Simulation summary

At the r²SCAN level, the Pd-Hg compound Pd5Hg in #12 shows a mean atomic volume of 16 Å3/atom. At the r²SCAN level, Cs2AsF5 in I4mm shows a mean atomic volume of 23 Å3/atom.